Relaxed structures from a DFT study of interstitial Pt in ScAl7N8 (Cm)

They can include metastable forms and reference structures, such as a clean host or a free molecule. Learned potentials proposed many of the starting structures, and made any amorphous part.

A periodic cell (Al28N32PtSc4, charge -4), relaxed in HSE06 with forces of up to 0.31 eV/Å left:
65
Lattice="-5.0116 6.3218 5.4805 5.0116 6.3218 -5.4805 -5.0257 6.3218 -5.484" pbc="T T T"
Al 0.107 11.053 -8.337
N -0.405 9.457 -7.631
Al -2.255 9.457 -7.442
N -0.483 12.518 -7.253
Al -2.398 12.583 -7.235
Sc 0.045 9.457 -5.558
N -1.984 9.458 -5.521
N 2.287 9.457 -5.545
Al -4.895 15.779 -5.465
N -2.955 6.354 -5.438
N -2.955 12.559 -5.439
N -2.949 15.779 -5.341
Al -2.967 8.086 -4.755
Al -2.972 10.825 -4.757
N -5.475 14.224 -4.624
N -5.476 17.333 -4.623
Al -2.408 14.095 -4.539
Al 2.129 7.729 -4.391
N 0.196 7.8 -4.442
N 0.199 11.114 -4.442
N -6.061 7.747 -4.081
N -6.062 11.168 -4.079
Al -4.905 14.183 -2.857
N -3.037 4.756 -2.761
Al 0.13 4.811 -2.78
N 2.098 4.771 -2.844
N -3.141 7.928 -2.811
N -3.142 10.984 -2.811
N -3.037 14.157 -2.76
N -0.611 3.136 -2.688
Al -5.052 7.856 -2.574
Al 0.084 7.892 -2.626
Al 0.084 11.02 -2.626
Al -5.052 11.058 -2.572
N 1.928 7.878 -2.407
Al -2.334 3.135 -1.968
N -0.642 6.336 -1.998
N -0.644 12.574 -1.999
Al -2.484 6.347 -1.948
Al -2.492 9.456 -1.862
Al -2.484 12.565 -1.948
N -0.583 9.456 -1.807
Al -7.41 12.653 -1.754
N -5.495 12.718 -1.772
Al -7.455 9.456 -1.674
N -5.563 9.457 -1.734
Pt 0.532 3.128 -0.76
Sc -0.112 0.277 -0.051
N -2.937 6.403 -0.121
N -2.937 12.511 -0.121
Sc -0.112 5.994 -0.05
Al -4.852 6.26 -0.022
N -2.92 9.457 -0.012
Al -4.852 12.654 -0.023
Sc -5.003 9.456 0.276
Al -1.028 3.136 0.754
Al -2.317 7.886 0.844
Al -2.317 11.027 0.843
N -5.553 7.622 0.905
Al -7.418 11.14 0.941
N -5.552 11.292 0.903
Al -2.882 4.864 1.091
N -2.911 7.82 2.636
Al -4.882 7.78 2.704
N -3.084 4.713 3.074

A periodic cell (Al28N32PtSc4, charge +2, net moment 2 μB), relaxed in HSE06 with forces of up to 0.12 eV/Å left:
65
Lattice="-5.0116 6.3218 5.4805 5.0116 6.3218 -5.4805 -5.0257 6.3218 -5.484" pbc="T T T"
Al 0.06 11 -8.137
N -0.62 9.429 -7.378
Al -2.507 9.462 -7.318
Al -2.449 12.616 -7.336
N -0.542 12.599 -7.309
Al -2.524 15.759 -7.346
N -2.96 6.329 -5.473
Sc 0.028 9.403 -5.463
N 2.113 9.41 -5.489
N -3.113 9.55 -5.513
N -2.949 12.631 -5.517
Al -4.961 15.719 -5.471
N -3.041 15.735 -5.504
Al -1.133 6.487 -5.305
Al -2.442 11.076 -4.607
Al -2.45 14.175 -4.587
Al 2.708 7.945 -4.499
N -5.43 8.015 -4.477
N -5.617 10.966 -4.516
N -0.566 11.103 -4.544
N -5.587 14.258 -4.494
N -0.877 7.969 -4.374
Al -2.785 8.085 -4.417
N -5.402 17.207 -4.45
N 1.962 4.72 -2.757
Al 0.043 4.761 -2.758
N 1.934 7.856 -2.778
Al -5.01 10.966 -2.781
N -3.04 11.04 -2.757
Al 0.062 11.005 -2.793
N -3.048 14.2 -2.756
N -3.063 4.69 -2.673
Al -5.004 7.882 -2.666
Al 0.004 7.873 -2.737
Al -4.979 14.221 -2.742
N -3.134 7.921 -2.604
N -0.61 6.302 -1.953
N -0.423 12.626 -2.032
Al -2.256 12.654 -2.047
N -0.509 3.149 -1.879
N -5.662 9.449 -1.922
Al -7.647 12.602 -1.944
Al -2.409 3.117 -1.831
Al -2.495 6.303 -1.827
Al -2.402 9.473 -1.797
N -0.501 9.469 -1.808
N -5.67 12.606 -1.82
Pt -4.143 12.022 -0.49
Al 0.009 3.196 -0.03
Al -4.974 6.288 0.011
N -3.026 6.287 0.013
Sc 0.017 6.29 -0.02
Sc -5.009 9.462 -0.01
N -2.898 9.469 0.025
N -2.365 12.602 0.02
Sc -0.097 12.609 -0.015
Al -2.458 4.694 0.907
N -5.584 7.797 0.947
Al -2.436 7.865 0.924
Al -7.694 10.942 0.982
Al -2.236 10.899 1.039
N -5.719 11.164 0.962
N -3.067 4.68 2.709
Al -4.926 7.911 2.682
N -3.045 7.897 2.72

A periodic cell (Al28N32PtSc4, charge +2), relaxed in HSE06 with forces of up to 0.20 eV/Å left:
65
Lattice="-5.0116 6.3218 5.4805 5.0116 6.3218 -5.4805 -5.0257 6.3218 -5.484" pbc="T T T"
Al 0.066 10.996 -8.146
N -0.612 9.425 -7.377
Al -2.504 9.446 -7.319
Al -2.444 12.607 -7.341
N -0.539 12.594 -7.318
Al -2.525 15.76 -7.344
N -2.987 6.336 -5.48
N 2.668 6.297 -5.453
Sc 0.035 9.408 -5.458
N 2.127 9.417 -5.497
N -3.126 9.553 -5.533
Sc -5.004 12.611 -5.506
N -2.945 12.627 -5.524
Al -4.964 15.709 -5.468
N -3.044 15.736 -5.504
Al -1.181 6.552 -5.308
Al -2.443 11.063 -4.617
Al -2.445 14.174 -4.595
N -5.413 8.031 -4.476
Al 2.728 7.972 -4.493
N -5.616 10.978 -4.497
N -0.564 11.108 -4.548
N -5.581 14.242 -4.478
N -5.416 17.2 -4.453
N -0.922 8.018 -4.355
Al -2.825 8.106 -4.41
N 1.968 4.705 -2.762
Al 0.053 4.767 -2.774
N 1.939 7.855 -2.782
Al -4.987 10.971 -2.756
N -3.038 11.003 -2.79
Al 0.049 11.004 -2.791
N -3.048 14.19 -2.766
N -3.048 4.684 -2.7
Al -5.007 7.886 -2.659
Al 0.002 7.878 -2.741
Al -4.968 14.21 -2.727
N -3.144 7.909 -2.599
Al -2.312 12.605 -2.081
N -0.605 6.298 -1.965
N -0.469 12.625 -2.027
N -0.507 3.157 -1.897
N -5.663 9.452 -1.914
Al -7.629 12.582 -1.936
Al -2.406 3.11 -1.845
Al -2.493 6.297 -1.836
Al -2.402 9.458 -1.803
N -0.5 9.464 -1.803
N -5.628 12.58 -1.757
Pt -4.133 12.129 -0.288
Al 0.004 3.213 -0.035
Al -4.971 6.29 0.005
N -3.023 6.272 0.003
N -2.885 9.424 0.019
Sc -4.984 9.476 -0.019
Sc -0.112 12.609 -0.015
Al -2.456 4.696 0.911
N -5.575 7.807 0.937
Al -2.432 7.841 0.922
Al -7.692 10.956 0.95
N -5.687 11.215 0.902
Al -2.247 10.848 1.029
N -3.079 4.677 2.71
Al -4.933 7.901 2.68
N -3.042 7.873 2.723

A periodic cell (Al28N32PtSc4, charge -2), relaxed in HSE06:
65
Lattice="-5.0116 6.3218 5.4805 5.0116 6.3218 -5.4805 -5.0257 6.3218 -5.484" pbc="T T T"
Al 0.085 11.063 -8.337
N -0.433 9.457 -7.614
Al -2.292 9.457 -7.538
Al -2.385 12.602 -7.312
N -0.48 12.572 -7.292
Pt -4.223 9.456 -6.075
N -2.198 9.456 -5.559
Sc -0.107 9.457 -5.55
N -2.826 6.316 -5.478
Sc -4.935 6.615 -5.49
Sc -4.935 12.299 -5.49
N -2.826 12.597 -5.478
Al -4.932 15.779 -5.476
N 2.14 9.457 -5.443
N -2.985 15.779 -5.434
Al -2.326 7.872 -4.575
Al -2.325 11.041 -4.575
N -5.48 14.194 -4.637
Al -2.416 14.172 -4.554
N -5.48 17.363 -4.637
Al 2.183 7.717 -4.414
N -0.339 7.751 -4.432
N -0.342 11.162 -4.432
N -6.026 7.747 -4.177
N -6.024 11.165 -4.177
N 2.08 4.778 -2.87
Al -4.927 14.172 -2.856
N -3.054 4.731 -2.767
Al 0.12 4.74 -2.757
N -3.049 7.885 -2.78
N -3.05 11.028 -2.781
N -3.054 14.182 -2.767
Al -4.984 7.867 -2.679
Al -4.984 11.047 -2.679
Al 0.005 7.841 -2.611
Al 0.005 11.072 -2.612
N 1.858 7.861 -2.548
N -0.623 3.135 -2.21
Al -2.453 3.135 -1.917
Al -2.487 6.281 -1.869
N -0.623 6.252 -1.903
N -5.591 9.457 -1.875
Al -2.442 9.457 -1.861
Al -2.487 12.631 -1.87
N -0.623 12.661 -1.903
Al -7.507 9.457 -1.784
N -0.557 9.457 -1.814
Al -7.396 12.634 -1.831
N -5.492 12.663 -1.812
N -3.082 6.354 -0.07
N -3.082 12.559 -0.071
Al -4.982 6.324 -0.002
N -2.878 9.457 -0.032
Al -4.982 12.588 -0.003
Sc -4.947 9.457 0.067
Al -1.023 3.134 0.655
Al -2.331 7.851 0.825
Al -2.331 11.063 0.825
Al -7.427 11.064 0.927
N -5.555 7.77 0.957
N -5.554 11.143 0.957
Al -2.825 4.875 1.067
N -2.931 7.814 2.61
Al -4.891 7.852 2.724
N -3.153 4.731 2.932

A periodic cell (Al28N32PtSc4, charge +4), relaxed in DD-RSH-CAM with forces of up to 0.24 eV/Å left:
65
Lattice="-5.0116 6.3218 5.4805 5.0116 6.3218 -5.4805 -5.0257 6.3218 -5.484" pbc="T T T"
Al 0.006 11.031 -8.217
N -0.623 9.481 -7.365
Al -2.506 9.479 -7.294
Al -2.434 12.621 -7.269
N -0.499 12.621 -7.264
Al -2.505 15.762 -7.294
N -3.164 9.36 -5.516
N 2.073 9.458 -5.472
N -3.164 15.881 -5.516
Al -0.066 6.299 -5.365
Sc -0.049 9.537 -5.433
N -3.109 12.621 -5.423
N 1.875 6.299 -5.325
Al -3.371 10.902 -4.61
Al -3.371 14.339 -4.61
N -0.62 7.846 -4.504
N -5.673 7.902 -4.482
Al -2.5 7.862 -4.545
Al 2.496 7.886 -4.465
N -5.401 10.884 -4.491
N -0.436 11.291 -4.45
N -5.4 14.358 -4.491
N -5.673 17.339 -4.481
Pt -1.771 12.622 -3.755
Al 0.03 4.723 -2.757
Al 0.03 7.874 -2.757
N -3.105 4.687 -2.741
N 1.929 4.73 -2.662
Al -5.006 7.888 -2.737
N -3.105 7.911 -2.741
N 1.929 7.868 -2.662
Al 0.169 11.001 -2.703
N -3.098 11.098 -2.728
N -3.099 14.144 -2.728
Al -5.087 11.022 -2.621
Al -5.087 14.22 -2.621
Al -2.49 6.299 -1.965
N -0.626 6.299 -2.037
N -0.694 12.621 -2.024
N -0.551 3.11 -1.862
N -5.634 9.439 -1.885
N -0.55 9.488 -1.862
Al -2.448 3.152 -1.842
Al -2.447 9.446 -1.842
Al -7.438 12.621 -1.786
N -5.54 12.62 -1.771
Al -2.741 12.621 -1.588
Al -4.701 6.298 -0.074
Sc -0.342 6.299 -0.096
Al -0.1 2.983 -0.039
N -2.744 6.299 -0.002
Sc -5.061 9.382 0.049
N -2.94 9.461 0.008
Al -0.1 9.615 -0.04
N -8.005 12.621 0
Sc -0.033 12.62 -0.022
Al -7.511 11.058 0.936
Al -2.388 4.642 0.966
N -5.447 7.628 1.03
Al -2.388 7.956 0.967
Al -2.516 11.033 1.016
N -5.631 11.074 0.976
N -2.971 4.724 2.762
Al -4.843 7.919 2.778
N -2.972 7.873 2.762

A periodic cell (Al28N32PtSc4, charge +3, net moment 1 μB), relaxed in DD-RSH-CAM with forces of up to 0.15 eV/Å left:
65
Lattice="-5.0116 6.3218 5.4805 5.0116 6.3218 -5.4805 -5.0257 6.3218 -5.484" pbc="T T T"
Al 0.082 11.063 -8.235
N -0.674 9.421 -7.539
N -0.555 12.617 -7.4
Al -2.446 12.693 -7.344
Al -2.726 9.559 -7.169
Al -0.166 12.496 -5.558
Al -4.701 15.81 -5.595
N -2.966 6.341 -5.501
Al 0.009 6.392 -5.477
N 1.957 6.393 -5.502
Sc -0.017 9.463 -5.545
N 2.051 9.491 -5.503
Sc -4.96 12.638 -5.516
N -2.838 12.632 -5.492
N -2.767 15.859 -5.528
Sc -5.037 18.899 -5.452
Al -5.038 9.491 -5.408
N -3.093 9.495 -5.39
Al 2.552 7.951 -4.558
Al -2.48 7.896 -4.521
N -0.6 7.858 -4.515
N -5.606 7.953 -4.533
N -5.615 11.016 -4.515
Al -2.471 11.057 -4.486
N -0.613 11.069 -4.499
Al -2.478 14.206 -4.543
N -4.993 14.362 -4.506
N -5.663 17.132 -4.52
N -3.057 4.726 -2.765
Al -4.964 7.922 -2.779
Al 0.024 7.9 -2.757
N 1.936 7.912 -2.753
Al -4.96 11.058 -2.771
Al 0.06 11.072 -2.761
Al -0.017 4.819 -2.714
N 1.881 4.815 -2.694
N -3.071 7.919 -2.717
N -3.055 11.052 -2.686
Al -4.744 14.149 -2.696
N -2.872 14.233 -2.683
Al -7.464 9.508 -1.965
N -5.602 9.487 -2.029
Al -2.522 6.332 -1.851
N -0.648 6.365 -1.92
N -0.563 12.617 -1.901
Al -2.386 3.198 -1.807
N -0.483 3.206 -1.804
Al -2.409 9.466 -1.816
N -0.481 9.492 -1.815
Al -7.425 12.639 -1.844
Al -2.437 12.615 -1.826
N -5.506 12.656 -1.844
N -3.184 6.207 -0.073
Sc -5.255 9.566 -0.073
N -3.048 9.45 0.038
Al -3.43 7.729 0.845
Al -2.475 4.736 0.911
Al -7.409 11.156 0.938
Al -2.72 11.198 0.915
N -5.391 7.775 0.958
N -5.533 11.233 0.991
Pt -1.698 9.179 1.654
N -3.055 4.783 2.721
N -3.081 7.915 2.741
Al -5.096 7.902 2.834

A periodic cell (Al28N32PtSc4, charge +2), relaxed in DD-RSH-CAM with forces of up to 0.19 eV/Å left:
65
Lattice="-5.0116 6.3218 5.4805 5.0116 6.3218 -5.4805 -5.0257 6.3218 -5.484" pbc="T T T"
Al -0.041 10.968 -8.184
N -0.683 9.425 -7.386
Al -2.551 9.474 -7.318
Al -2.393 12.612 -7.273
N -0.498 12.594 -7.28
N -3.225 9.619 -5.558
Sc 0.144 9.527 -5.537
N 2.296 9.534 -5.499
N -2.963 12.642 -5.488
Al -4.992 15.753 -5.465
N -3.045 15.775 -5.464
N -3.079 6.369 -5.447
Al -0.009 12.64 -5.412
Al -3.457 8.096 -4.637
Al -2.484 11.06 -4.574
N 0.318 7.84 -4.541
Al 2.318 7.911 -4.531
N -5.382 8.035 -4.507
N -5.616 11.089 -4.482
N -0.59 11.111 -4.511
Al -2.468 14.188 -4.549
N -5.611 14.277 -4.516
N -5.556 17.215 -4.477
Pt -1.69 6.714 -3.86
Al 0.077 4.765 -2.757
N 1.954 4.766 -2.758
N -3.056 11.016 -2.759
Al -4.952 11.061 -2.751
Al 0.058 11.073 -2.763
N -3.183 4.612 -2.655
Al -5.125 7.908 -2.65
N -3.105 7.901 -2.728
Al 0.276 7.985 -2.702
Al -5.006 14.225 -2.749
N -3.089 14.2 -2.742
N 2.158 7.903 -2.616
N -0.669 6.399 -2.06
Al -2.44 12.607 -1.96
N -0.578 12.647 -2.022
Al -2.427 3.105 -1.873
N -0.542 3.191 -1.938
N -5.581 9.523 -1.889
Al -7.453 9.528 -1.799
Al -2.413 9.477 -1.836
N -0.486 9.478 -1.831
N -5.509 12.638 -1.807
Al -7.441 12.666 -1.798
Al -2.711 6.222 -1.746
Al -0.257 3.296 -0.056
Sc -0.003 6.352 -0.072
N -2.75 12.55 -0.062
Al -4.7 12.655 -0.101
N -2.969 9.46 -0.012
Sc -5.041 9.563 0.044
Sc -0.282 12.584 -0.044
N -3.075 6.315 0.064
Al -2.47 7.908 0.95
Al -2.398 10.964 0.945
Al -2.441 4.779 1.001
N -5.598 7.85 0.951
Al -7.722 10.989 0.978
N -5.656 11.339 0.963
Al -4.952 7.886 2.703
N -3.048 4.759 2.796
N -3.064 7.884 2.756

A periodic cell (Al28N32PtSc4, charge +1, net moment 1 μB), relaxed in DD-RSH-CAM with forces of up to 0.14 eV/Å left:
65
Lattice="-5.0116 6.3218 5.4805 5.0116 6.3218 -5.4805 -5.0257 6.3218 -5.484" pbc="T T T"
Al 0.033 11.034 -8.251
N -0.622 9.526 -7.379
Al -2.557 12.657 -7.406
N -0.644 12.662 -7.365
Al -2.505 9.513 -7.328
Sc -4.98 6.33 -5.487
Al 0.049 6.322 -5.483
N 1.989 6.331 -5.468
Al -4.978 9.44 -5.488
N -3.076 9.455 -5.53
N 2.126 9.52 -5.481
Sc 0.044 9.609 -5.464
N -2.919 12.643 -5.468
N -3.069 15.834 -5.539
Al -4.972 15.864 -5.483
Al -1.018 12.626 -5.245
Al -2.414 7.924 -4.68
N -0.539 7.854 -4.565
Al 2.56 7.915 -4.577
N -5.608 7.979 -4.519
N -5.407 10.908 -4.45
N -5.6 17.33 -4.513
Al -2.705 10.931 -4.44
N -0.84 11.058 -4.368
N -5.399 14.401 -4.443
Al -2.696 14.353 -4.447
N -3.025 4.677 -2.888
N -3.025 7.956 -2.879
Al 0.077 4.714 -2.8
N 1.953 4.748 -2.767
Al 0.068 7.932 -2.797
N 1.944 7.914 -2.773
Al -4.994 7.96 -2.78
Al -4.973 11.036 -2.652
Al 0.01 11.081 -2.725
N -3.109 11.034 -2.619
Al -4.966 14.271 -2.649
N -3.102 14.256 -2.622
Al -2.279 6.303 -2.374
N -0.504 6.32 -2.015
Al -7.52 9.47 -1.859
N -5.64 9.464 -1.907
N -0.601 12.646 -1.92
Al -7.454 12.651 -1.875
Al -2.401 3.185 -1.83
N -0.504 3.18 -1.831
Al -2.4 9.464 -1.819
N -0.504 9.469 -1.826
Al -2.491 12.646 -1.819
N -5.553 12.653 -1.841
Pt -3.92 6.452 -0.711
Sc -0.107 6.332 0.022
Sc -4.961 9.347 0.007
N -2.877 9.473 0.012
N -7.923 12.643 -0.047
N -2.379 6.345 0.368
Al -7.422 11.038 0.797
N -5.545 11.108 0.912
Al -2.445 11.073 0.908
Al -2.27 4.615 1.035
N -5.842 7.888 1.106
Al -2.26 8.059 1.056
N -3.067 4.734 2.741
Al -4.998 7.891 2.753
N -3.063 7.93 2.754

A periodic cell (Al28N32PtSc4), relaxed in DD-RSH-CAM with forces of up to 0.10 eV/Å left:
65
Lattice="-5.0116 6.3218 5.4805 5.0116 6.3218 -5.4805 -5.0257 6.3218 -5.484" pbc="T T T"
Al 0.042 11.072 -8.299
Al -2.292 9.471 -7.553
N -0.461 9.461 -7.552
Al 2.419 9.455 -7.405
Al -2.442 12.593 -7.292
N -0.542 12.596 -7.295
Al -2.536 15.78 -7.279
Pt -4.168 9.376 -6.158
N -2.917 6.338 -5.463
Sc -5.009 6.478 -5.47
Sc -0.163 9.454 -5.499
Sc -5.013 12.456 -5.463
N -2.924 12.566 -5.464
Al -4.997 15.784 -5.471
N -2.317 9.453 -5.42
N 2.068 9.461 -5.447
N -3.054 15.777 -5.446
N -5.569 14.231 -4.586
Al -2.484 14.172 -4.559
N -5.568 17.339 -4.587
Al -2.314 7.827 -4.497
Al -2.316 11.08 -4.499
N -0.399 7.725 -4.431
Al 2.225 7.728 -4.42
N -0.401 11.185 -4.435
N -5.947 7.853 -4.3
N -5.948 11.08 -4.301
N -3.102 4.74 -2.767
Al 0.013 4.733 -2.757
N 1.989 4.752 -2.82
N -3.102 7.882 -2.76
N -3.104 11.029 -2.762
Al -4.975 14.17 -2.815
N -3.107 14.172 -2.768
Al -5.041 7.887 -2.699
Al -5.041 11.032 -2.698
Al -0.003 7.838 -2.628
N 1.858 7.847 -2.581
Al -0.004 11.073 -2.629
N -0.72 3.129 -1.996
Al -2.533 6.289 -1.852
N -0.654 6.256 -1.891
N -5.65 9.46 -1.895
Al -2.476 9.457 -1.854
Al -2.536 12.622 -1.854
N -0.659 12.65 -1.897
N -0.579 9.456 -1.821
Al -7.452 12.647 -1.81
N -5.552 12.643 -1.812
Al -5.009 6.341 0.005
N -3.107 6.359 -0.039
Sc -5.008 9.455 0.025
N -2.94 9.46 -0.028
Al -5.007 12.57 0.01
N -3.105 12.562 -0.039
Al -1.088 3.149 0.391
Al -2.424 7.882 0.858
Al -2.423 11.041 0.858
Al -7.493 11.059 0.921
N -5.625 7.791 0.968
N -5.621 11.117 0.972
Al -2.792 4.872 1.062
N -3.017 7.847 2.659
Al -5.001 7.85 2.718
N -3.154 4.748 2.899

A periodic cell (Al28N32PtSc4, charge -1, net moment 1 μB), relaxed in DD-RSH-CAM with forces of up to 0.12 eV/Å left:
65
Lattice="-5.0116 6.3218 5.4805 5.0116 6.3218 -5.4805 -5.0257 6.3218 -5.484" pbc="T T T"
Al 0.066 11.051 -8.323
N -0.457 9.448 -7.591
Al -2.302 9.493 -7.529
Al -2.41 12.597 -7.308
N -0.503 12.554 -7.268
Al -2.517 15.766 -7.279
Pt -4.214 9.224 -6.123
Sc -4.982 6.555 -5.477
N 2.134 9.428 -5.451
N -2.255 9.502 -5.517
Sc -0.126 9.458 -5.537
Sc -4.995 12.421 -5.486
N -2.911 12.555 -5.475
Al -4.966 15.782 -5.482
N -3.021 15.766 -5.448
Al -2.368 7.874 -4.567
N -5.533 14.21 -4.615
Al -2.454 14.155 -4.569
N -5.527 17.339 -4.615
N -0.377 7.739 -4.454
Al -2.282 11.073 -4.53
Al 2.153 7.684 -4.405
N -0.365 11.163 -4.434
N -5.904 11.045 -4.295
N -6.061 7.69 -4.157
N -3.076 4.725 -2.773
Al 0.069 4.742 -2.81
N 2.026 4.775 -2.85
N -3.071 7.872 -2.766
N -3.073 11.015 -2.784
Al -4.946 14.172 -2.84
N -3.074 14.169 -2.775
Al -5.013 7.843 -2.67
Al -5.003 11.021 -2.699
Al -0.021 7.838 -2.634
Al 0.024 11.063 -2.632
N 1.824 7.848 -2.547
N -0.64 3.15 -2.196
Al -2.478 3.126 -1.936
N -0.635 6.24 -1.914
Al -2.503 6.272 -1.872
N -5.619 9.442 -1.894
Al -2.458 9.45 -1.859
Al -2.51 12.614 -1.869
N -0.638 12.637 -1.912
N -0.569 9.456 -1.823
Al -7.429 12.636 -1.833
N -5.529 12.641 -1.848
N -3.116 12.541 -0.075
Al -4.961 6.308 0.006
N -3.059 6.335 -0.048
Sc -4.987 9.447 0.041
N -2.917 9.451 -0.033
N -7.881 12.634 -0.007
Al -5.015 12.579 -0.029
Al -1.031 3.018 0.574
Al -2.38 11.05 0.837
N -5.595 7.751 0.934
Al -2.388 7.872 0.851
Al -7.462 11.055 0.913
N -5.595 11.136 0.928
Al -2.735 4.837 1.039
N -2.986 7.837 2.641
Al -4.961 7.836 2.693
N -3.124 4.728 2.88

A periodic cell (Al28N32PtSc4, charge -2), relaxed in DD-RSH-CAM with forces of up to 0.30 eV/Å left:
65
Lattice="-5.0116 6.3218 5.4805 5.0116 6.3218 -5.4805 -5.0257 6.3218 -5.484" pbc="T T T"
N -1.092 13.959 -9.542
Al 0.088 11.065 -8.324
N -0.426 9.455 -7.625
Al -2.278 9.523 -7.507
Al -2.382 12.625 -7.301
N -0.471 12.549 -7.234
Pt -4.153 9.059 -6.014
Sc -0.08 9.493 -5.559
N -2.139 9.602 -5.59
Sc -4.989 6.593 -5.459
N 2.164 9.43 -5.465
Sc -4.984 12.422 -5.481
N -2.9 12.573 -5.467
Al -4.94 15.796 -5.47
N -2.988 15.782 -5.428
Al -2.426 7.951 -4.602
N -5.512 14.216 -4.624
Al -2.417 14.161 -4.555
N -5.519 17.341 -4.607
N -0.347 7.785 -4.459
Al -2.234 11.098 -4.534
Al 2.136 7.697 -4.379
N -0.312 11.172 -4.413
N -5.865 11.016 -4.299
Al 0.087 4.796 -2.853
Al -4.917 14.185 -2.851
N -3.06 4.755 -2.771
N 2.037 4.8 -2.831
N -3.048 11.026 -2.783
N -3.047 14.176 -2.77
N -3.044 7.891 -2.739
Al -4.979 11.02 -2.695
Al -4.991 7.849 -2.64
Al -0.026 7.87 -2.631
Al 0.056 11.077 -2.618
N 1.812 7.875 -2.51
N -0.627 3.216 -2.392
Al -2.407 3.148 -1.963
Al -2.479 6.29 -1.868
N -0.616 6.263 -1.913
N -5.587 9.452 -1.851
Al -2.484 12.624 -1.864
N -0.623 12.633 -1.908
N -5.509 12.66 -1.87
Al -7.499 9.456 -1.781
Al -2.448 9.47 -1.838
N -0.56 9.48 -1.803
Al -7.413 12.651 -1.823
Al -5.001 12.634 -0.056
N -3.1 12.56 -0.073
Al -4.912 6.308 0.027
N -3.011 6.336 -0.032
N -2.911 9.467 -0.01
N -7.861 12.635 -0.007
Sc -4.986 9.463 0.112
Al -1.01 2.952 0.585
N -5.565 7.727 0.945
Al -2.368 7.887 0.866
Al -7.428 11.085 0.922
Al -2.364 11.071 0.852
N -5.568 11.212 0.888
Al -2.687 4.82 1.041
Al -4.942 7.871 2.741
N -2.959 7.856 2.654
N -3.087 4.734 2.886

A periodic cell (Al28N32PtSc4, charge -3, net moment 1 μB), relaxed in DD-RSH-CAM with forces of up to 0.31 eV/Å left:
65
Lattice="-5.0116 6.3218 5.4805 5.0116 6.3218 -5.4805 -5.0257 6.3218 -5.484" pbc="T T T"
Al 0.112 11.05 -8.329
N -0.402 9.457 -7.629
Al -2.244 9.457 -7.444
N -0.486 12.522 -7.259
Al -2.398 12.579 -7.242
N -1.98 9.457 -5.526
Sc 0.05 9.457 -5.55
N 2.279 9.457 -5.542
Al -4.908 15.778 -5.467
N -2.967 6.386 -5.443
N -2.968 12.527 -5.443
N -2.964 15.778 -5.357
Al -2.905 8.091 -4.699
Al -2.905 10.822 -4.699
Al -2.428 14.093 -4.555
N -5.489 14.224 -4.615
N -5.489 17.333 -4.616
Al 2.127 7.717 -4.393
N 0.185 7.784 -4.442
N 0.185 11.13 -4.441
N -6.052 7.747 -4.108
N -6.052 11.167 -4.108
N -3.033 4.758 -2.77
Al 0.109 4.81 -2.843
N 2.07 4.76 -2.826
N -3.124 7.923 -2.79
N -3.124 10.99 -2.79
Al -4.9 14.186 -2.848
N -3.033 14.155 -2.77
N -0.583 3.135 -2.583
Al -5.05 7.853 -2.594
Al 0.089 7.879 -2.626
Al 0.089 11.034 -2.626
Al -5.05 11.061 -2.594
N 1.931 7.869 -2.418
Al -2.347 3.135 -1.974
N -0.624 6.305 -1.985
N -0.624 12.608 -1.986
Al -2.474 6.337 -1.932
Al -2.474 12.577 -1.932
N -5.575 9.457 -1.776
Al -2.476 9.456 -1.847
N -0.572 9.457 -1.81
Al -7.409 12.657 -1.761
N -5.498 12.713 -1.779
Al -7.469 9.457 -1.691
Pt 0.572 3.134 -0.706
N -2.946 6.412 -0.112
N -2.947 12.502 -0.112
Sc -0.098 0.241 -0.026
Sc -0.098 6.029 -0.026
Al -4.858 6.269 -0.029
N -2.921 9.456 -0.006
Al -4.858 12.645 -0.029
Sc -5.005 9.457 0.204
Al -1.044 3.135 0.749
N -5.574 7.644 0.881
Al -2.333 7.89 0.856
Al -2.333 11.023 0.856
Al -7.44 11.142 0.926
N -5.574 11.27 0.881
Al -2.885 4.874 1.087
Al -4.902 7.782 2.638
N -2.942 7.831 2.654
N -3.08 4.723 3.063

A periodic cell (Al28N32PtSc4, charge -4), relaxed in DD-RSH-CAM with forces of up to 0.13 eV/Å left:
65
Lattice="-5.0116 6.3218 5.4805 5.0116 6.3218 -5.4805 -5.0257 6.3218 -5.484" pbc="T T T"
Al 0.107 11.048 -8.333
N -0.414 9.456 -7.629
Al -2.262 9.457 -7.426
N -0.484 12.518 -7.251
Al -2.397 12.582 -7.231
Sc 0.045 9.458 -5.559
N -1.986 9.457 -5.506
N 2.284 9.456 -5.548
Al -4.898 15.779 -5.462
N -2.954 6.358 -5.438
N -2.957 12.556 -5.438
N -2.949 15.778 -5.337
Al -2.978 8.091 -4.758
Al -2.981 10.821 -4.759
N -5.48 14.226 -4.617
N -5.481 17.331 -4.617
Al -2.406 14.089 -4.54
Al 2.139 7.728 -4.391
N 0.215 7.798 -4.447
N 0.214 11.115 -4.447
N -6.057 7.752 -4.079
N -6.059 11.163 -4.079
Al -4.904 14.186 -2.852
N -3.038 4.762 -2.763
Al 0.121 4.808 -2.782
N 2.096 4.771 -2.84
N -3.145 7.933 -2.809
N -3.147 10.981 -2.809
N -3.037 14.152 -2.763
N -0.625 3.136 -2.692
Al -5.055 7.854 -2.572
Al 0.095 7.892 -2.634
Al 0.095 11.021 -2.635
Al -5.056 11.059 -2.572
N 1.935 7.877 -2.407
Al -2.344 3.135 -1.973
N -0.642 6.343 -2.009
N -0.643 12.568 -2.008
Al -2.482 6.353 -1.947
Al -2.482 9.457 -1.864
Al -2.483 12.56 -1.947
N -0.571 9.457 -1.812
Al -7.409 12.654 -1.752
N -5.495 12.717 -1.77
Al -7.46 9.457 -1.669
N -5.57 9.457 -1.737
Pt 0.517 3.13 -0.753
Sc -0.112 0.274 -0.057
Sc -0.114 5.996 -0.057
N -2.931 6.407 -0.118
N -2.931 12.507 -0.118
Al -4.844 6.261 -0.023
N -2.918 9.458 -0.014
Al -4.843 12.652 -0.022
Sc -5.002 9.456 0.273
Al -1.032 3.136 0.748
Al -2.32 7.891 0.846
Al -2.32 11.024 0.848
N -5.553 7.618 0.903
Al -7.419 11.145 0.94
N -5.553 11.294 0.902
Al -2.875 4.864 1.089
N -2.914 7.822 2.639
Al -4.891 7.784 2.701
N -3.076 4.715 3.073
